DFT results

Compound	Space group	System	Method	Specific surface energy [J/m2]
yttrium orthoaluminate	R-3c, no. 167	(11-20) surface plane, t_film = 8.0 Å	GGA-PBE	1.22
Al2InSb3	I-4m2, no. 119	(100) surface plane, t_film = 11.1 Å	PET-OMat-S (machine-learned potential)	0.47